According to r²SCAN, a neutral Yb vacancy (12-fold site) in YbSi3 (I4/mmm) (64-atom cell, Yb-rich) has a formation enthalpy of 3.09 eV.